{"compound": "PtZn3", "space_group": "Pmm2", "method": "DFT (PBEsol)", "K0 [GPa]": 149}
{"compound": "ordered Ta0.5Nb0.5Mo2", "space_group": "P-3m1, trigonal", "method": "DFT (PBEsol)", "K0 [GPa]": 252}
{"compound": "RbCrS2", "space_group": "R3m", "method": "PBEsol0", "K0 [GPa]": 63}
{"compound": "CuAu-ordered Al0.5Ga0.5N", "space_group": "P-4m2, tetragonal", "method": "r2SCAN meta-GGA", "K0 [GPa]": 202}
{"compound": "Ge4PbC3", "space_group": "P3m1, trigonal", "method": "GFN1-xTB (tight binding)", "K0 [GPa]": 102}
{"compound": "Cu3In", "space_group": "Pm-3m", "method": "r2SCAN meta-GGA", "K0 [GPa]": 130}
{"compound": "Li3Lu2ScPt3Pb3", "space_group": "Imm2, orthorhombic", "method": "PET-OMAD-S (machine-learned potential)", "K0 [GPa]": 95}
{"compound": "Ir4Mg3In5", "space_group": "P-43m, cubic", "method": "DFT (PBEsol)", "K0 [GPa]": 105}
{"compound": "ordered ZnS0.25Se0.5Te0.25", "space_group": "P3m1, trigonal", "method": "DFT (PBEsol)", "K0 [GPa]": 62}
{"compound": "BaRh2In", "space_group": "R-3m", "method": "DFT (PBEsol)", "K0 [GPa]": 68}
{"compound": "Na2SrPbCl6", "space_group": "R3, rhombohedral", "method": "PET-OMat-S (machine-learned potential)", "K0 [GPa]": 21}
{"compound": "Sc2YGaN4", "space_group": "C2/m", "method": "PET-OMat-S (machine-learned potential)", "K0 [GPa]": 174}
{"compound": "AlB3P2Sb2", "space_group": "Cmm2, orthorhombic", "method": "PET-OMAD-S (machine-learned potential)", "K0 [GPa]": 102}
{"compound": "ordered Sr0.5Ca0.5ScPO", "space_group": "Pm, monoclinic", "method": "SG4", "K0 [GPa]": 53}
{"compound": "LiZnAsO4", "space_group": "I-4, tetragonal", "method": "PET-OMAD-S+D3(BJ) (machine-learned potential)", "K0 [GPa]": 59}
{"compound": "Ba2PbGeO6", "space_group": "P2_1, monoclinic", "method": "r2SCAN meta-GGA", "K0 [GPa]": 56}
{"compound": "Na2SrPbBr6", "space_group": "R3, rhombohedral", "method": "PET-OMat-S (machine-learned potential)", "K0 [GPa]": 18}
{"compound": "NaScS2", "space_group": "P-3m1, trigonal", "method": "DFT-LDA", "K0 [GPa]": 63}
{"compound": "In3AlN3Sb", "space_group": "Pmm2, orthorhombic", "method": "DFT (PBEsol)", "K0 [GPa]": 100}
{"compound": "Al2W5", "space_group": "R-3m, rhombohedral", "method": "PET-OMAD-S (machine-learned potential)", "K0 [GPa]": 225}
{"compound": "NaRhGa", "space_group": "P4/nmm, tetragonal", "method": "MACE-MPA-0 (machine-learned potential)", "K0 [GPa]": 36}
{"compound": "MgYAu2", "space_group": "Fm-3m, cubic", "method": "r2SCAN meta-GGA", "K0 [GPa]": 93}
{"compound": "W2CuRh", "space_group": "Pmm2, orthorhombic", "method": "DFT (PBEsol)", "K0 [GPa]": 285}
{"compound": "Hf2TiCoV4Ge4", "space_group": "Amm2, orthorhombic", "method": "PET-OMat-S (machine-learned potential)", "K0 [GPa]": 138}
{"compound": "FrRbK2OBr2", "space_group": "I4mm", "method": "DFT (PBEsol)", "K0 [GPa]": 15}
{"compound": "RuPdNi2Si2", "space_group": "P4mm, tetragonal", "method": "DFT (PBEsol)", "K0 [GPa]": 232}
{"compound": "PbSi2CGe2", "space_group": "P3m1, trigonal", "method": "PET-OMat-S (machine-learned potential)", "K0 [GPa]": 70}
{"compound": "Ni4MnGe3", "space_group": "Im-3m", "method": "DFT (PBEsol)", "remark": "not the ground state", "K0 [GPa]": 171}
{"compound": "Rb2Na2HgP2", "space_group": "R-3m, rhombohedral", "method": "DFT (PBEsol)", "K0 [GPa]": 18}
{"compound": "ordered Hf0.5Ti0.5Al2", "space_group": "F-43m, cubic", "method": "PET-MAD-S 1.6 (machine-learned potential)", "K0 [GPa]": 110}
{"compound": "AsSBr", "space_group": "P2_1/m, monoclinic", "method": "PBEsol+D3(BJ)", "K0 [GPa]": 29}
{"compound": "Ti2V2CN3", "space_group": "Pm, monoclinic", "method": "PET-MAD-S 1.6 (machine-learned potential)", "K0 [GPa]": 266}